Computed values

compound; space group; case; method; remark; surface energy σ [J/m²]
CuPt-ordered GaAlAs2; R3m; (11-20) surface, 8.1 Å film; MS2; doubtful: it includes the strain energy of another functional's geometry; 0.8
tiemannite (mercury selenide); -; (1 1 0) face, 4.3 Å film; PBEsol; -; 0.2
Cu₅Al; C2/m, #12; (1 0 0) face, 19.0 Å film; EAM (force field); -; 1.3
YPd₂Sb₂; P4/nmm, #129; (1 0 0) face, 4.5 Å film; PBE; -; 0.6
Ge3C; P-6m2; (11-20) surface, 3.6 Å film; PET-OMat-S (machine-learned potential); -; 0.2
ZrPtSi₂; Pmc2₁, #26; (0 1 0) face, 6.9 Å film; PET-OMat-S (machine-learned potential); -; 2.1
HfSnO₄; P2₁/c, #14; (0 0 1) face, 10.8 Å film; MACE-MPA-0 (machine-learned potential); -; 1.3
HfTaC2; P4/mmm; (110) surface, 4.6 Å film; PET-MAD-S 1.6 (machine-learned potential); -; 1.9
B₂NP; R3m, #160; (11-20) face, 13.0 Å film; LDA; doubtful: it includes the strain energy of another functional's geometry; 0.7
CsCl-type nickel monoaluminide; -; (1 1 0) face, 18.4 Å film; PET-OMat-S (machine-learned potential); -; 1.6
Rb2S; Pnma; (010) surface, 10.1 Å film; SCAN; doubtful: it includes the strain energy of another functional's geometry; 0.3
SnGeO4; I41md; (110) surface, 9.2 Å film; LDA; doubtful: it includes the strain energy of another functional's geometry; 1.4
PdAu; P-6m2; (11-20) surface, 7.0 Å film; PBE; doubtful: it includes the strain energy of another functional's geometry; 1.2
Heusler LiNi₂Sn; -; (1 1 0) face, 8.5 Å film; r2SCAN; -; 1.1
ZrTi₂N₃; Immm, #71; (0 0 1) face, 13.9 Å film; PBEsol; doubtful: it includes the strain energy of another functional's geometry; 3.1
Na3HF2; C2/m; (100) surface, 10.0 Å film; SCAN; doubtful: it includes the strain energy of another functional's geometry; 0.6
Au3Cu; Pm-3m; (111) surface, 4.6 Å film; WC; doubtful: it includes the strain energy of another functional's geometry; 1.1
ordered AlP₀.₂₅As₀.₂₅Sb₀.₅; Cm, #8; (0 1 0) face, 4.1 Å film; PBEsol; -; 0.6
ZrCuSiAs; P4/nmm, #129; (1 0 0) face, 5.5 Å film; r2SCAN; doubtful: it includes the strain energy of another functional's geometry; 1.8
γ-aluminum hydride; -; (0 1 0) face, 11.1 Å film; MACE-MPA-0 (machine-learned potential); -; 0.5
AlBN2; P3m1; (11-20) surface, 8.6 Å film; r²SCAN+rVV10; doubtful: it includes the strain energy of another functional's geometry; 1.3
WMoC; P3m1, #156; (11-20) face, 6.1 Å film; PET-MAD-S 1.6 (machine-learned potential); -; 3.3
MoNi3; Pmmn; (100) surface, 6.2 Å film; PET-OMat-S (machine-learned potential); -; 2.4
ordered Zr₀.₅Ti₀.₅S; P4mm, #99; (1 1 0) face, 4.9 Å film; LDA; doubtful: it includes the strain energy of another functional's geometry; 0.8